PtGeSb (P2_1/c) / PBEsol / formation energy -0.46 eV/atom
La4Ga2Al (R-3m) / SOGGA (remark: doubtful: it includes the strain energy of another functional's geometry) / formation energy -0.34 eV/atom
HgZnSSe (P2221) / LDA (remark: doubtful: it includes the strain energy of another functional's geometry) / formation energy -0.48 eV/atom
NbCrTe5 (P2_1/m) / r2SCAN (remark: doubtful: it includes the strain energy of another functional's geometry) / formation energy -0.40 eV/atom
Ti2Ag5 (I4/mmm) / SevenNet-0 (machine-learned potential) / formation energy -0.05 eV/atom
Ba2Sr2PbGeS8 (Pm) / PBEsol / formation energy -1.36 eV/atom
Zr8N8Te3Se (Imm2) / PET-OMAD-S (machine-learned potential) / formation energy -1.62 eV/atom
TaNi3 (R-3m) / PET-OMat-S (machine-learned potential) / formation energy -0.31 eV/atom
Bi3SbGa2Te9 (Cm) / PET-MAD-S 1.6 (machine-learned potential) (remark: doubtful: it includes the strain energy of another functional's geometry) / formation energy -0.24 eV/atom
Ca5YAg3 (Amm2) / rMS-RPBEl (remark: doubtful: it includes the strain energy of another functional's geometry) / formation energy -0.17 eV/atom
Fe2Pt2PdNi (Cm) / r2SCAN / formation energy -0.25 eV/atom
AgCoCl3 (Cmc2_1), nanosheet, 1 layer thick / r2SCAN+D3(BJ) (remark: not the ground state) / formation energy -0.83 eV/atom
platinum(IV) selenide (Pa-3) / MACE-MPA-0 (machine-learned potential) / formation energy -0.22 eV/atom
MnCo2Al3 (P4/mmm) / PET-OMat-S (machine-learned potential) / formation energy -0.50 eV/atom
Sc3RuCoGa4 (P-6) / r2SCAN / formation energy -0.63 eV/atom
CaIr2Al9 (P6/mmm) / HSE06 (remark: doubtful: it includes the strain energy of another functional's geometry) / formation energy -0.62 eV/atom